## a single S adatom on bare tetragonal W2N(001), of the β-Mo2N type
transition-state theory on RPBE with rev-vdW-DF2's prefactor results
remark: the same calculation in r2SCAN+rVV10 missed its lab check on barriers; the surface is metastable, as it has a lower form
rate per path of hopping in the easiest direction (25 °C): 1.5e-07 s⁻¹
rate per path of hopping in the easiest direction (100 °C): 0.0012 s⁻¹
rate per path of hopping in the easiest direction (250 °C): 31 s⁻¹
rate per path of hopping in the easiest direction (400 °C): 8900 s⁻¹